LaY5Sc2O12 (space group P1, no. 1) (at 9 GPa) was studied in r²SCAN, where its mean atomic volume equals 13.8 A^3/atom.

PbCu2O3 (space group Cmmm, no. 65) was studied in MACE-MPA-0 (machine-learned potential), where its mean atomic volume equals 14.3 A^3/atom.

Cu6Ga (space group R-3m) was studied in GGA-PBEsol, where its mean atomic volume equals 11.8 A^3/atom.

Within GGA-PBEsol, Fe5Mn3 (space group I4/mmm) is found to have a mean atomic volume of 10.7 A^3/atom.

Ca2OsBiO6 (space group R-3) (-1% biaxial strain in the (0001) plane) was studied in GGA-PBEsol, where its mean atomic volume equals 13.5 A^3/atom.

Within r²SCAN, Ag2SiSeTe2 (space group Cmc2_1, no. 36) (-1.6% biaxial strain in the (100) plane) is found to have a mean atomic volume of 28.0 A^3/atom.

GaAlBAs2P (space group P1, no. 1) was studied in PET-OMat-S+D3(BJ) (machine-learned potential), where its mean atomic volume equals 18.6 A^3/atom.

Within PET-MAD-S 1.6 (machine-learned potential), ordered Cu2ZnSi0.5Ge0.5Se3Te (space group Pm, no. 6) is found to have a mean atomic volume of 22.8 A^3/atom.

Within TM, PrAuAl3 (space group I4mm) is found to have a mean atomic volume of 19.9 A^3/atom.

Within HISS, Zr2W2N3 (space group C2/m, no. 12) (+1.6% uniaxial strain along [100]) is found to have a mean atomic volume of 12.2 A^3/atom.

C14H16N2S6 (space group P-1, no. 2) (at 4 GPa) was studied in r²SCAN+rVV10+SOC, where its mean atomic volume equals 9.3 A^3/atom.

ordered Cs0.5Rb0.5KPtTe2 (space group C2, no. 5) (-1% biaxial strain in the (010) plane) was studied in PET-OMat-S (machine-learned potential), where its mean atomic volume equals 35.5 A^3/atom.